[PBE0-D3(BJ) on r2SCAN+rVV10 geometries] porous OSG (SiCOH) with CH3/Si = 2/3 (Si27C18O45H54 cell), reaction Si-O + HF → Si-F + H-O of one molecule with one Si-O bond, for one representative 1.62 Å Si–O bond, attacked Si coordinated by 3 O and 1 C, leaving O by 2 Si, Si–O–Si angle 141° (remark: the same calculation in r2SCAN+rVV10 missed its lab check on reaction energies; the glass is a bond-switching model): energy change on reaction, starting from the free gas and the gas-free glass (negative when favoured) = -0.08 eV
[optB88-vdW//rev-vdW-DF2] AlO(a) → Al(a) + O(a) dissociation step on the Ru(0001) facet (remark: this method puts whole depositions too far uphill): reaction energy at infinite separation of the adsorbed species = -0.13 eV